First-principles data

Formula; Space group; System; Functional; Remark; Result
orthorhombic calcium hexafluorozirconate; Cmme; Na_Ca center, site fraction 1/4; r2SCAN+rVV10; -; "net spin moment of the cell 1 μB; largest spin moment on one atom 0.156 μB"
InSbSe3; -; Pb substituting for In in a sheet, 25% Pb; DFT-r2SCAN; doubtful: the moment doesn't fit the electron count, so bands are partly filled on this k-mesh; "net spin moment of the cell 0.778 μB; largest spin moment on one atom 0.095 μB"
Sn2Mo2S5Se3; Cm; P substituting for S (next to 3 Sn), 1 in 15; DFT (LDA); doubtful; "net spin moment of the cell 0.013 μB; largest spin moment on one atom 0.002 μB"
orthorhombic WTi3O8; Immm; V_Ti⁰ center (site 2 of 2), periodic cell with 36 atoms; HISS; -; "net spin moment of the cell 2 μB; largest spin moment on one atom 0.416 μB"
rhombohedral Na3InCl6; R-3; Na_i⁰ center, periodic cell with 30 atoms; PBEsol+D3(BJ); -; "net spin moment of the cell 0.999 μB; largest spin moment on one atom 0.273 μB"
monoclinic BaTeI; C2/m; Se_I center, site fraction 1/10; r2SCAN+D3(BJ); doubtful; "net spin moment of the cell 0.478 μB; largest spin moment on one atom 0.042 μB"
rhombohedral NaScIn2Cl6; R3; Cd_In center (site 2 of 2), site fraction 1/8; PBEsol+SOC; -; "net spin moment of the cell 0.997 μB; largest spin moment on one atom 0.344 μB; largest orbital moment on one atom, in size 0.000 μB"
MgY2ZrO6; P21/c; neutral Mg vacancy, 40-atom cell; r2SCAN+rVV10; -; "net spin moment of the cell 2 μB; largest spin moment on one atom 0.326 μB"
alpha-stannous fluoride; C2/c; H_i⁰ center, periodic cell with 48 atoms; OFR2; -; "net spin moment of the cell 0.990 μB; largest spin moment on one atom 0.224 μB"
GaAl7P8; P3m1; neutral Al-on-P antisite (site 3 of 8), 48-atom cell; DFT-r2SCAN; -; "net spin moment of the cell 2 μB; largest spin moment on one atom 0.324 μB"
rhombohedral RaMoF6; R-3m; O_F center, site fraction 1/18; DFT-r2SCAN; -; "net spin moment of the cell 5 μB; largest spin moment on one atom 1.251 μB"
epsilon-iron monosilicide; P213; Na_Fe center, site fraction 1/16; MS0; -; "net spin moment of the cell 12.95 μB; largest spin moment on one atom 1.594 μB"
monoclinic In2GaAl3P6; C2; V_P⁰ center (next to 2 Al and 2 In), periodic cell with 36 atoms; DFT-PBEsol; doubtful: the moment doesn't fit the electron count, so bands are partly filled on this k-mesh; "net spin moment of the cell 0.833 μB; largest spin moment on one atom 0.079 μB"
Ga2Al4AsSb5; P3m1; Mg substituting for Al (site 2 of 4), 1 in 16; DFT-PBEsol; doubtful; "net spin moment of the cell 0.450 μB; largest spin moment on one atom 0.038 μB"
chalcopyrite silver aluminum telluride; -; Rh_Al center, site fraction 1/8; DFT-PBEsol; doubtful: the cell isn't fully relaxed; "net spin moment of the cell 0.073 μB; largest spin moment on one atom 0.034 μB"
wolframite-type gallium tantalate; -; Pt_Ga center, doped with 25% platinum; LAK; -; "net spin moment of the cell 1 μB; largest spin moment on one atom 0.637 μB"